ordered In$_{0.4}$Al$_{0.6}$P (space group R3m), on the lattice of Ga2Al3P5; r2SCAN; hole mass (harmonic mean over directions) 0.343 m_e